First-principles data

According to r²SCAN, La2Rh3Sb2 [I213] has a La 5d PDOS per atom integrated over occupied states of 2.0, a DOS-weighted average of E − EF over occupied La 5d states of -2.56 eV, a La 4f PDOS per atom integrated over occupied states of 0.2, a DOS-weighted average of E − EF over occupied La 4f states of -1.89 eV, a Rh 4d PDOS per atom integrated over occupied states of 8.4 and a DOS-weighted average of E − EF over occupied Rh 4d states of -2.37 eV.

At the r2SCAN+rVV10 level, RbLaSnSe3 [P2_1/m] shows a ⟨q_Bader⟩(Rb) of 0.82 e, a ⟨q_Bader⟩(La) of 1.84 e, a ⟨q_Bader⟩(Sn) of 0.72 e and a ⟨q_Bader⟩(Se) of -1.12 e.

According to r²SCAN, YScCF2 [P3m1] has a ⟨q_Bader⟩(Y) of 2.00 e, a ⟨q_Bader⟩(Sc) of 1.92 e, a ⟨q_Bader⟩(C) of -2.22 e and a ⟨q_Bader⟩(F) of -0.85 e.

According to r2SCAN+rVV10, C26H22Cu3N8O10 [P-1] has a shear modulus G of 6.9 GPa, a tensile modulus of 19.2 GPa, a Poisson's ratio σ of 0.39, a ρ of 2.00 g/cm3, a bulk modulus of elasticity of 21.6 GPa and an A^U of 5.5.

According to r2SCAN+rVV10 shifted to the HSE06 gap, C11H15N3O6S [P2_1] has a refractive index in the long-wavelength limit of 1.68, an ε∞ of 2.82, an index of refraction at 589 nm of 1.70, a zero-frequency electronic birefringence Δn(0) of 0.184, a birefringence at 589 nm of 0.209 and an Abbe number of 37.

At the r²SCAN level, CaCu2S2 [Pnma] shows an E_form of -1.06 eV per atom.

At the r²SCAN level, KNa2AgO2 [Pnnm] shows a ⟨q_Bader⟩(K) of 0.79 e, a ⟨q_Bader⟩(Na) of 0.85 e, a ⟨q_Bader⟩(Ag) of 0.20 e and a ⟨q_Bader⟩(O) of -1.34 e.

According to r²SCAN, K2NpF6 [Immm] has a hull distance of 0.0 meV atom⁻¹, a cohesive energy per atom of 4.92 eV per atom, a ρ of 4.68 g/cm3 and a formation energy per atom including spin-orbit coupling of -3.659 eV per atom.

According to r²SCAN, Ag2Au3 [P-1] has an Ag 4d PDOS per atom integrated over occupied states of 9.9, a DOS-weighted average of E − EF over occupied Ag 4d states of -4.65 eV, an Au 5d PDOS per atom integrated over occupied states of 9.8 and a DOS-weighted average of E − EF over occupied Au 5d states of -4.31 eV.

At the r²SCAN level, zeta-V2O5 [C2/m] shows a V 3d PDOS per atom integrated over occupied states of 2.9, a VBM-referenced center of mass of the occupied V 3d partial DOS of -3.21 eV, an O 2p PDOS per atom integrated over occupied states of 4.7 and a VBM-referenced center of mass of the occupied O 2p partial DOS of -2.39 eV.

According to r²SCAN, Li2TlNpO6 [R3] has a hull distance of 90 meV atom⁻¹, a cohesive energy per atom of 4.72 eV per atom, a ρ of 7.57 g/cm3 and a formation energy per atom including spin-orbit coupling of -2.083 eV per atom.

At the r²SCAN level, Cs2TiO(P2O7) [P2_12_12_1] shows a ⟨q_Bader⟩(Cs) of 0.91 e, a ⟨q_Bader⟩(Ti) of 2.28 e, a ⟨q_Bader⟩(P) of 3.87 e and a ⟨q_Bader⟩(O) of -1.48 e.